First-principles data

## B substituting for Si at the coincidence interface of tetragonal MoSi2(110) with N-terminated wurtzite AlN(000-1), most stable site, solute coverage 1 atom per 0.71 nm², 4:9 coincidence cell, 0.1° rotation, AlN strained -2.8% and -3.1%
r²SCAN results
remark: an idealized interface, with no sites tried inside the AlN
distance from the B solute to the nearest N atom: 1.43 Å
Bader charge of the boron solute: 0.58 e
volume of the Voronoi polyhedron around the B solute: 13.6 Å^3